Computed values

- rhombohedral Mg2Zn3STe4 (#160): DFT-PBEsol elastic Debye temperature 226.4 K
- monoclinic NbTiSiGe3 (#5): DFT (LDA) density of states within about 0.2 eV of the Fermi level 0.338 states/eV per atom
- orthorhombic NbPt2Cu (#47): optB88-vdW (remark: doubtful: it includes the strain energy of another functional's geometry) formation energy -0.50 eV/atom
- cubic Sc6Sn2O (#225): PET-OMAD-S (machine-learned potential) volume 19.2 Å³/atom